{"formula": "rock-salt HfN", "sg": "Fm-3m", "case": "dilute S solute", "xc": "r²SCAN", "remark": "it replaces N", "enthalpy of solution at saturation [eV]": 2.66, "ΔV [Å³ per solute atom]": 10.8}
{"formula": "Zr3Al3C5", "sg": "P63/mmc", "case": "Ta at infinite dilution", "xc": "r²SCAN", "remark": "it replaces Zr", "enthalpy of solution at saturation [eV]": 0.03, "ΔV [Å³ per solute atom]": -4.9}
{"formula": "Mo2Ga2C", "sg": "P63/mmc", "case": "dilute N solute on C's site", "xc": "r²SCAN", "enthalpy of solution at saturation [eV]": 1.20, "ΔV [Å³ per solute atom]": -3.4}
{"formula": "L12 Ni3Ge", "case": "dilute substitutional boron impurity at the germanium site", "xc": "r²SCAN", "enthalpy of solution at saturation [eV]": 1.84, "ΔV [Å³ per solute atom]": -6.5}
{"formula": "Ca2RhCu3", "sg": "R-3m", "case": "Ba at infinite dilution", "xc": "r²SCAN", "remark": "it replaces Ca", "enthalpy of solution at saturation [eV]": 0.72, "ΔV [Å³ per solute atom]": 9.3}
{"formula": "LuPt2Si", "sg": "Pnma", "case": "dilute substitutional boron impurity at the silicon site", "xc": "r²SCAN", "enthalpy of solution at saturation [eV]": 0.96, "ΔV [Å³ per solute atom]": -6.4}
{"formula": "hexagonal Mn3Sn", "case": "Si at infinite dilution", "xc": "r²SCAN", "remark": "it replaces Sn", "enthalpy of solution at saturation [eV]": 0.89, "ΔV [Å³ per solute atom]": -12.5}
{"formula": "hexagonal WC", "sg": "P-6m2", "case": "dilute Mg solute on W's site", "xc": "r²SCAN", "enthalpy of solution at saturation [eV]": 3.65, "ΔV [Å³ per solute atom]": 1.4}
{"formula": "Rh2Al5", "sg": "P63/mmc", "case": "dilute Sc solute", "xc": "r²SCAN", "remark": "it replaces Al", "enthalpy of solution at saturation [eV]": 1.16, "ΔV [Å³ per solute atom]": 6.1}
{"formula": "ε1-copper germanide", "sg": "Pmmn", "case": "Ca at infinite dilution", "xc": "r²SCAN", "remark": "it replaces Cu", "enthalpy of solution at saturation [eV]": 2.68, "ΔV [Å³ per solute atom]": 18.2}
{"formula": "orthorhombic platinum silicide", "sg": "Pnma", "case": "Ir at infinite dilution", "xc": "r²SCAN", "remark": "it replaces Pt", "enthalpy of solution at saturation [eV]": -0.05, "ΔV [Å³ per solute atom]": -2.3}
{"formula": "NiPdSi2", "sg": "P21/m", "case": "dilute Sr solute", "xc": "r²SCAN", "remark": "it replaces Si", "enthalpy of solution at saturation [eV]": 3.52, "ΔV [Å³ per solute atom]": 17.2}
{"formula": "Ti4ON3", "sg": "Pm-3m", "case": "Te at infinite dilution", "xc": "r²SCAN", "remark": "it replaces N", "enthalpy of solution at saturation [eV]": 7.44, "ΔV [Å³ per solute atom]": 23.5}
{"formula": "Nb5N6", "sg": "P63/mcm", "case": "dilute substitutional magnesium impurity at the niobium site", "xc": "r²SCAN", "enthalpy of solution at saturation [eV]": -0.45, "ΔV [Å³ per solute atom]": -1.6}
{"formula": "Ti7TaN8", "sg": "Fm-3m", "case": "Pd at infinite dilution", "xc": "r²SCAN", "remark": "it replaces Ta", "enthalpy of solution at saturation [eV]": 2.98, "ΔV [Å³ per solute atom]": 2.5}
{"formula": "Sc5Si3", "sg": "P63/mcm", "case": "As at infinite dilution", "xc": "r²SCAN", "remark": "it replaces Si", "enthalpy of solution at saturation [eV]": -0.11, "ΔV [Å³ per solute atom]": -0.8}